DFT results

At the DFT-r2SCAN level, CaCd4S5 (P3m1) shows a net spin moment of 0.0 μ_B/atom.